DFT results

Crystal, Symmetry, System, Theory, Remark, Result
Cs3HF2, Immm, -, DFT-LDA, without LO-TO splitting, top zone-centre optical mode 633 cm⁻¹
Ga2NP, P3m1, "sulfur incorporated on the phosphorus sublattice, 25% S-doped, under -4.5% (0001) epitaxial strain", SCAN, -, electronic density of states near the Fermi level (within about 0.4 eV) 0.138 states/eV per atom
HfPtSi, Pnma, "(001) surface, 18.7 Å film", r²SCAN+D3(BJ)-ATM, -, vacuum work function 4.21 eV
(110) GeSi3 surface, Cmcm, 12.7-Å-thick slab passivated with hydrogen, r2SCAN meta-GGA, -, electron affinity 3.68 eV
InGa3Se3S, P3m1, "Ge substituting for Ga (next to 1 In and 3 Se), 1 in 12", PBE+D3(BJ), -, unit-cell parameter a 3.810 Å; c-axis length 15.95 Å; average distance from the dopant site to its 4 nearest neighbors 2.583 Å; ΔV/V (per-atom volumes) 0.716 %
(11-20) cobalt monoaluminide surface, R-3m, d_slab = 6.8 Å, CHGNet 0.3.0 (machine-learned potential), -, E_surf 1.70 J/m^2
CoAuIn2, Cmmm, -, r2SCAN meta-GGA, doubtful, largest atomic spin magnetic moment 1.716 Bohr magnetons
Sn3GeS4Se4, P3m1, -, PBE+D3(BJ), -, conduction-band effective mass 0.46 m₀
TaNbC2, P3, "neutral tantalum vacancy (site 1 of 3), 36-atom cell, μi = μi(pure element)", DFT (PBEsol), -, formation enthalpy 6.75 eV
ScAlN2, R-3m, "(11-20) surface, 6.1 Å film", SCAN, doubtful: it includes the strain energy of another functional's geometry, E_surf 2.63 J/m^2
(10-11) carbon surface, R-3, 13.4-Å-thick slab passivated with hydrogen, DFT (PBE), -, electron affinity 0.34 eV
Na2TaNbO6, R-3, "neutral Na-on-Nb antisite, 40-atom cell, from the pure elements", SCAN, doubtful: it includes the strain energy of another functional's geometry, formation enthalpy 13.99 eV
β-MoB2, R-3m, "(11-20) surface, 9.0 Å film", DFT (PBEsol), -, avg. NN distance rNN 1.898 Å; vertical distance between the film's topmost and bottommost nuclei 7.670 Å; shortest interatomic distance d_min 1.664 Å
Sc2In3AlN6, -, "(010)-cut slab, thickness: approx. 10 Å, indexing: ordered cell", DFT-LDA, -, electron affinity 3.88 eV
(001) NiFe surface, P2/m, d_slab = 22.6 Å, CHGNet 0.3.0 (machine-learned potential), -, E_surf 1.09 J/m^2
CrSiTeS2, -, two-dimensional structure, WC, not the ground state, electron affinity 4.64 eV